Simulation summary

formula  space group  functional  result
Sc3SbS  C2/c  r2SCAN  shear modulus 42 GPa; E-modulus 106 GPa
vulcanite CuTe  Pmmn  rev-vdW-DF2  net magnetization 0.00 Bohr magnetons per atom